Computed values

Ca2MgGaN3 (#8), gap: HSE06, wavelength: 589, thickness: 500; r2SCAN with independent particles and HSE06's gap, where absorption reaches 1 per μm; E(α = 1 μm⁻¹) 2.09 eV
LaAl3C3 (#194); DFT-r2SCAN; formation energy per atom -0.3 eV per atom
YRh6Si3P (#187); isotropic Eliashberg theory in PBEsol; isotropic Migdal–Eliashberg critical temperature 0.0 K
RbTe4 (#14); r2SCAN+rVV10; calculated density 5.28 g/cm³; formation energy ΔE_cp relative to the most competing phases 20 meV per atom; atomization energy per atom 2.60 eV per atom
InI (#63); DFT-HSE06; calculated band-gap energy 1.7 eV
BaZnO2 (P3121); a calculation of effective masses (r2SCAN on HSE06's structure, without spin-orbit coupling); splitting between the spin-up and spin-down valence band maxima 0.00 eV
TlBa2TeO6 (#225); DFT-r2SCAN; photon-energy span of the optically clear window above the lowest-lying plasmon mode 0.49 eV; hyperbolic window width ΔE 0.00 eV; C*_ab 13; CIELAB lightness 41; a* value 12; b* value 5
ZrAgGe (#129); DFT-r2SCAN; formation energy per atom -0.5 eV per atom
KBO2 (#167); r2SCAN+rVV10; dn_avg/dP 9.58 10⁻³ per GPa; highest photoelastic stress coefficient 6.4 per TPa; highest AO figure of merit for longitudinal acoustic waves 3.87 10⁻¹⁵ s³/kg; max. Brillouin FOM (n⁷p²/ρv) 116.4 10⁻⁹ m² s/kg
K2Zr3OF12 (#166); DFT-r2SCAN; calculated band-gap energy 6.3 eV
InGaS3 (#160); r2SCAN+rVV10; hole effective mass in the heaviest direction 3.82 mₑ; splitting between the top two valence bands at the VBM 0.14 eV; smallest vertical gap to the next band up among states near the conduction band edge 1.71 eV; smallest separation ΔE_min to the next band for near-edge hole states 0.00 eV; energy of the lowest opposite-spin conduction state above the conduction band minimum 0.00 eV; splitting between the spin-up and spin-down valence band maxima 0.00 eV
PNCl2 (#36); DFT-HSE06; calculated band-gap energy 5.8 eV